Computed values

We ran r²SCAN on a Ge vacancy near the interface of pseudomorphic Si0.75Ge0.25 on Si(001) (3.4 Å into the Si0.75Ge0.25 from interface 1, at a site bonded to 2 Ge + 2 Si) (remark: one site in one model; includes a wider rearrangement of the stack; the same calculation in HSE06 missed its lab check) and found that its transition level above valence band of Si0.75Ge0.25 (0/-1) is 0.26 eV and its transition level above valence band of Si0.75Ge0.25 (-1/-2) is 0.45 eV.

When P on Si's site with added H near the interface of HfO2/SiO2 on Si0.75Ge0.25(001) strained to Si (3.1 Å inside Si$_{0.75}$Ge$_{0.25}$ from interface 1, the top Si$_{0.75}$Ge$_{0.25}$ (001) surface capped by SiO$_2$) is calculated with TASK (remark: one site in one model; one charge is only metastable; the passivant doesn't stay bonded at the defect; the same calculation in HSE06 missed its lab check), the transition level above valence band of Si0.75Ge0.25 (+2/0) is -0.41 eV.

When an O vacancy near the interface of SiO2 on Si0.75Ge0.25(110) strained to Si (0.6 Å into the amorphous SiO2 from interface 2, at a site bonded to 2 Si) is calculated with HSE06 (remark: one site in one model; one charge is only metastable; this method missed its lab check), the transition level above valence band of Si0.75Ge0.25 (+1/0) is -2.79 eV, the transition level below conduction band of Si0.75Ge0.25 (+1/0) is 3.69 eV, the transition level above valence band of amorphous SiO2 (+1/0) is 1.08 eV and the transition level below conduction band of amorphous SiO2 (+1/0) is 6.40 eV.